First-principles data

Compound, System, Theory, Bilayer binding energy [J/m2]
gallium monosulfide, "ultrathin sheet, bilayer, 180° twist, S above a hollow site", PET-MAD-S 1.6+D3(BJ) (machine-learned potential), 0.293
PtSSe, "ultrathin sheet, 2L, θ = 180°, Se atop S", PBE+D3(BJ), 0.275
BiSbTe3, "sheet, two layers, turned 180°, Te over a deeper Te", PET-OMAD-S+D3(BJ) (machine-learned potential), 0.689
MoSTe, "ultrathin sheet, 2L, θ = 180°, Te atop Mo", r²SCAN+rVV10, 0.365
Zn2PI, "ultrathin sheet, bilayer, 180° twist, I on top of I", PBE+D3(BJ), 0.320
tin(IV) sulfide, "ultrathin sheet, bilayer, 0° twist, S atop S", r²SCAN+D3(BJ), 0.164
Al2TeSe, "ultrathin sheet, 2L, θ = 180°, Se atop Te", PBE+D3(BJ), 0.185
ScGaS3, "ultrathin sheet, 180°-twisted bilayer with S directly above non-interfacial S", PBE+D3(BJ), 0.350
InTe, "sheet, two layers, turned 180°, Te over Te", PBE+D3(BJ), 0.176
GeSSe, "ultrathin sheet, bilayer, 180° twist, S on top of S", PET-OMat-S+D3(BJ) (machine-learned potential), 0.322
cadmium(II) iodide, "ultrathin sheet, bilayer, parallel stacking, I above subsurface I", PET-OMAD-S+D3(BJ) (machine-learned potential), 0.351
cadmium(II) bromide, "ultrathin sheet, bilayer, parallel stacking, Br above subsurface Br", rev-vdW-DF2, 0.190
MnBi2Te4, "ultrathin sheet, parallel bilayer, Te-on-Bi stacking", PET-OMat-S+D3(BJ) (machine-learned potential), 0.370
tungsten disulphide, "ultrathin sheet, bilayer, 180° twist, S above a hollow site", PBE+D3(BJ), 0.488
MoSSe, "ultrathin sheet, parallel bilayer, S-on-Se stacking", LDA, 0.160
lead diiodide, "ultrathin sheet, bilayer, parallel stacking, I above subsurface I", revPBE+D3, 0.199
ZrSSe, "sheet, two layers, turned 180°, S over Zr", PET-MAD-S 1.6+D3(BJ) (machine-learned potential), 0.327
indium(II) selenide, "ultrathin sheet, bilayer, 180° twist, Se on top of Se", r²SCAN+rVV10, 0.134
gallium(II) selenide, "ultrathin sheet, bilayer, 0° twist, Se atop Se", vdW-DF-cx, 0.198
platinum(IV) selenide, "ultrathin sheet, parallel bilayer, Se-on-Pt stacking", SevenNet-0+D3(BJ) (machine-learned potential), 0.625
InSbTe3, "ultrathin sheet, bilayer, parallel stacking, Te above subsurface Te", PBE+D3(BJ), 0.433
InGaS2, "ultrathin sheet, untwisted bilayer, S facing a hollow of the other layer", rev-vdW-DF2, 0.253
SbBiSeTe2, "ultrathin sheet, bilayer, 0° twist, Te atop Te", PBE+D3(BJ), 0.242
InGaSeTe, "sheet, two layers, turned 180°, Se over a hollow", PET-OMAD-S+D3(BJ) (machine-learned potential), 0.516